DFT results

* Ga6InAl5O18 (space group P1): LDA (remark: doubtful: it includes the strain energy of another functional's geometry) mixing enthalpy with respect to P61 InGaO3 and P61 AlGaO3 8.383 meV atom⁻¹